## Sc6Ni12IrPt3Si7 [#160]
DFT-r2SCAN results
G: 81 GPa
E: 211 GPa

## PaTaC2 [R-3m]
DFT-r2SCAN results
G: 155 GPa
E: 385 GPa

## CsK6Lu7Hf5O24 [#2]
DFT-r2SCAN results
G: 29 GPa
E: 75 GPa

## Fe3Pt [#123]
DFT-r2SCAN results
G: 71 GPa
E: 191 GPa

## UZr2C3 [#70]
DFT-r2SCAN results
G: 132 GPa
E: 332 GPa

## RaSmCdPSe2 [Cmcm]
DFT-r2SCAN results
G: 28 GPa
E: 69 GPa

## Pd12ZnSb3 [#123]
DFT-r2SCAN results
G: 53 GPa
E: 142 GPa

## WO3 (tungsten trioxide) [#13]
r²SCAN+U results
G: 50 GPa
E: 133 GPa

## Mo5As2P4 [P-6m2]
DFT-r2SCAN results
G: 97 GPa
E: 248 GPa

## La11Cr4ThN20 [#75]
DFT-PBEsol results
G: 74 GPa
E: 189 GPa

## LaYV2O6 [P21/m]
DFT-r2SCAN results
G: 83 GPa
E: 216 GPa

## Te3SO12 [#2]
r²SCAN+D4 results
G: 52 GPa
E: 119 GPa

## CaMg6Cu6 [#71]
DFT-r2SCAN results
G: 32 GPa
E: 83 GPa

## Li2SnO3 (lithium stannate) [#70]
DFT-r2SCAN results
G: 59 GPa
E: 149 GPa

## BaSr3Al8 [#25]
DFT-r2SCAN results
G: 36 GPa
E: 85 GPa

## Na2Ho2SnGe3Te8 [#6]
r²SCAN+rVV10 results
G: 20 GPa
E: 48 GPa

## Bi5Te4Se2Cl2 [#166]
r²SCAN+rVV10 results
G: 7 GPa
E: 20 GPa

## Ca2Y2HfCO2N2 [#129]
DFT-r2SCAN results
G: 116 GPa
E: 278 GPa

## Ni5Zn2SiB2 [#127]
DFT-r2SCAN results
G: 66 GPa
E: 178 GPa

## Pa3Si [#139]
DFT-r2SCAN results
G: 75 GPa
E: 184 GPa

## PtV5F24 [#2]
r²SCAN+rVV10 results
G: 25 GPa
E: 60 GPa

## CuHgAlSe3 [#20]
r²SCAN+rVV10 results
G: 22 GPa
E: 58 GPa

## Zr2RuPd2Pb2 [#139]
DFT-r2SCAN results
G: 22 GPa
E: 59 GPa

## Cu2Mn4TeSe6S [#166]
DFT-r2SCAN results
G: 22 GPa
E: 60 GPa

## LaAlB4 [Pbam]
DFT-r2SCAN results
G: 136 GPa
E: 319 GPa

## LaPr2AlN4 [#46]
r²SCAN+rVV10 results
G: 60 GPa
E: 152 GPa

## Ba3CrN3 [P63/m]
DFT-r2SCAN results
G: 21 GPa
E: 52 GPa

## CaY4N4 [I4/m]
DFT-r2SCAN results
G: 90 GPa
E: 216 GPa

## NaPb2BiSe4 [#12]
r²SCAN+rVV10 results
G: 25 GPa
E: 64 GPa

## Sr7Sb2O12 [R32]
DFT-r2SCAN results
G: 50 GPa
E: 126 GPa

## CoTi7O16 [#11]
DFT-r2SCAN results
G: 64 GPa
E: 174 GPa

## NdTiSbO6 [#2]
DFT-r2SCAN results
G: 55 GPa
E: 144 GPa